Simulation summary

HfIr3 in Pm-3m, at 2 GPa by DFT (LDA) (remark: without LO-TO splitting) -> highest-frequency Γ mode without LO–TO splitting 185 cm^-1
SrHg3Ga in I4mm, no. 107, -0.75% axial strain in the [100] direction by DFT-PBEsol (remark: without LO-TO splitting) -> highest-frequency Γ mode without LO–TO splitting 182 cm^-1
SnPb2O4 in P1, no. 1, ε_biax = +4.5% in the (001) plane by rVV10 (remark: without LO-TO splitting) -> highest-frequency Γ mode without LO–TO splitting 570 cm^-1
Mg2ZnAs2 in P3m1, no. 156, ε_biax = -2.25% in the (0001) plane by DFT-PBEsol (remark: without LO-TO splitting) -> highest-frequency Γ mode without LO–TO splitting 314 cm^-1